Q: What does the study of doping limits (r2SCAN, against HSE06's band edges) give for Cs13LiMgGe16 [P21/c]?
A: The p-type doping limit relative to the valence band maximum is 0.83 eV, the n-type Fermi-level pinning position below the conduction band edge is 0.66 eV and the doping limit (lesser of n-type and p-type) is 0.66 eV.

Q: What does r2SCAN give for Hf4Ti2TlPbB10 [Pmn21]?
A: The E_form is -0.88 eV atom⁻¹.

Task: estimate the r2SCAN, with faces that a learned potential relaxed and DFT didn't result for La3O4(NO3) [Cmmm].
Answer: energy of formation of a 5 nm nanocrystal based on surface slabs optimised with an ML potential instead of DFT -2.590 eV atom⁻¹

Q: What does r2SCAN+rVV10 give for MgZrSb2 [R-3m]?
A: The magnetization M is 0.00 Bohr magnetons per atom.

Q: What does the study of a defect (r2SCAN+rVV10, against HSE06's band edges) give for H_{i} in MgBe2Te2Se [P3m1]?
A: The ΔE_f of the defect at midgap under optimal growth conditions for its formation is 0.98 eV.

As measured, SiC (phase not stated) has a bulk modulus of 227 GPa.
Task: estimate the r2SCAN result for SiC [Pbca].
Answer: bulk modulus B 218 GPa

In the lab, MgSe (F-43m) shows a band gap of 4.05 eV (zinc blende, 300 K).
Q: What does HSE06 give for zinc-blende MgSe [F-43m]?
A: The calculated E_g is 3.60 eV.

Q: What does PBEsol give for Ba3BeO3(O2) [Pma2]?
A: The bulk modulus B is 62 GPa.

Q: What does r2SCAN+U give for Na2FeAlO4 [C2221]?
A: The magnetization M is 0.00 Bohr magnetons per atom.

Task: estimate the r2SCAN result for Ti2AgHg [P4/nmm].
Answer: average volume per atom 18.1 Å^3/atom

Q: What does r2SCAN give for Y3O2 [P-3m1]?
A: The magnetization M is 0.00 Bohr magnetons per atom.

Task: estimate the r2SCAN result for NaBaSr2CuSc2O5Te2 [Cmme].
Answer: D_calc 5.29 g/cm^3, E_compound − E_competing phases 56 meV/atom and cohesive energy E_c 5.31 eV atom⁻¹